Simulation summary

## BaGeMg [P4/nmm]
r²SCAN results
N(E) within ~0.4 eV of EF: 0.117 states/eV per atom
shear modulus (VRH average): 24.98 GPa
Young's modulus (Voigt–Reuss–Hill average): 60.66 GPa
elastic stiffness coefficient c11: 80.09 GPa
elastic stiffness coefficient c12: 10.80 GPa
elastic stiffness coefficient c13: 21.84 GPa

## Zr4CoGa [P4/mcc], neutral Zr-on-Ga antisite, 24-atom cell
BEEF-vdW results
N(E) within ~0.4 eV of EF: 1.233 states/eV per atom